Formula	System	Theory	Remark	Result
OH-terminated amorphous HfO2 (6.7 OH nm⁻²)	reaction C3H7O* + H2O → iPrOH + OH* at a full inhibitor layer of isopropanol (bound by iPrOH + OH* → C3H7O* + H2O; 5.0 per nm²), 1.19 nm² cell, gas at 10 Pa	transition-state theory on ωB97M-V//r2SCAN+rVV10	r2SCAN+rVV10 missed its lab check on layers' densities and losses; an unconfirmed saddle; one patch of a glass that a learned potential made; the top comes before the co-reactant splits; with estimated vibrations	Arrhenius activation energy of the surface reaction starting from the adsorbed state at 250 °C 0.84 eV; decadic logarithm of the rate coefficient in s⁻¹ for reaction out of the adsorbed state at 250 °C 7.3; log10 of the reactive uptake coefficient at 250 °C -2.6
clean TiN(100) surface	reaction Mo(CO)6 → Mo(CO)5* + CO* at a full inhibitor layer of 1,3-dimethylimidazol-2-ylidene (bound by IMe → C5H7N2* + ½ H2; 3.4 per nm²), 1.78 nm² cell, gas at 10 Pa	transition-state theory on r2SCAN+rVV10	not checked against measurements; a product has no bond to the surface, and might desorb; an unconfirmed saddle; its electronic state is in doubt; with estimated vibrations	lg(k_rev/s⁻¹), T = 250 °C 9.5
Ru(0001), with a quarter layer of O in hcp hollows (2×2)	reaction [C4H9S]* + HfCl4 → Cl* + [C4H9S]HfCl3 at a full inhibitor layer of butanethiol (bound by BuSH → C4H9S* + ½ H2; 5.7 per nm²), 1.76 nm² cell	optB88-vdW//r2SCAN+rVV10	not checked against measurements	ΔEr for non-interacting reactants going to non-interacting products 1.85 eV
clean (110) facet of W	H2O adsorbed on a full inhibitor layer of diethyl sulfide (bound by Et2S → C2H5S* + C2H5*; 2.7 per nm²), 1.48 nm² cell	transition-state theory on r2SCAN+rVV10	this method missed its lab check on layers' densities and losses; the reference surface relaxed to a lower form	Arrhenius desorption activation energy of the intact molecule at 250 °C 0.30 eV; log10 of the frequency factor for molecular desorption in s⁻¹ at 250 °C 15.2; lg(k_des/s⁻¹), molecular desorption, T = 150 °C 11.6; lg(k_des/s⁻¹), molecular desorption, T = 250 °C 12.3; lg(k_des/s⁻¹), molecular desorption, T = 350 °C 12.8; lg(k_des/s⁻¹), molecular desorption, T = 450 °C 13.1
dried non-crystalline SiO2 featuring exposed, strained Si sites and free OH groups at an areal density of 1.4 nm⁻²	tricarbonyl(trimethylenemethane)ruthenium adsorbed on a full inhibitor layer of butanethiol (bound by BuSH → C4H9S* + H*; 0.7 per nm²), 1.45 nm² cell	HSE06-D3(BJ)//r2SCAN+rVV10	not checked against measurements; one patch of a glass that a learned potential made; the slab has a lower form	molecular adsorption energy (negative if bound) -0.73 eV
clean (111) facet of Cu	reaction CoCp(CO)2 → Co(CO)2* + C5H5* (CoCp(CO)2 = dicarbonyl(cyclopentadienyl)cobalt) at a full inhibitor layer of aniline (bound by aniline → C6H6N* + ½ H2; 5.4 per nm²), 1.48 nm² cell, gas at 10 Pa	transition-state theory on optB88-vdW//r2SCAN+rVV10	not checked against measurements; a surface atom is drawn up, over an unknown barrier; from a constrained structure, not a true saddle; its electronic state is in doubt; the final products' energy is unknown; with estimated vibrations	log10 of the site-normalised net rate (s⁻¹) at 150 °C, parallel reactions not considered -28.6; log10 of the site-normalised net rate (s⁻¹) at 250 °C, parallel reactions not considered -23.3; log10 of the site-normalised net rate (s⁻¹) at 350 °C, parallel reactions not considered -19.6
bare Mo(110) versus chlorinated monoclinic HfO2(-111), with 2.3 terminal Cl and 6.9 bridging Cl per nm²	initial uptake of bis(ethylbenzene)molybdenum with no inhibitor, precursor at 10 Pa	transition-state theory on r2SCAN+rVV10 (no better than guessing on published processes)	this method missed its lab check on sticking probabilities; first steps on ideal surfaces, not a film's selectivity; this approach missed its lab check on selectivity; uptake on Mo(110) may be too high; uptake on chlorinated HfO2 may be too low	log10 uptake-rate selectivity of Mo(110) over chlorinated HfO2 at 150 °C 15.0; log10 uptake-rate selectivity of Mo(110) over chlorinated HfO2 at 250 °C 13.0; log10 uptake-rate selectivity of Mo(110) over chlorinated HfO2 at 350 °C 11.6
bare Mo(110)	triethylaluminium adsorbed, 1.12 nm² cell	r2SCAN+rVV10	-	minimum Al(molecule)–Mo(surface) distance 2.69 Å
amorphous Si3N4 with 4.3 NH2 and 4.3 NH per nm², carrying the product of N-H* + Ru(cymene)(chd) → N-Ru(cymene)(chd·H)*	reaction Ru(cymene)(chd·H)* + H2 → RuH(cymene)(chd·H)* + H* (with that H on an atom that held the fragment), 1.16 nm² cell	optB88-vdW//r2SCAN+rVV10	not checked against measurements; a lower path may exist; its edge-sharing tetrahedra may be unusually reactive; one patch of a glass that a learned potential made; the reference surface relaxed to a lower form; the slab has a lower form; the surface rearranged as it relaxed	activation barrier relative to the adsorbed state 1.18 eV; apparent activation energy relative to the separated reactants 1.04 eV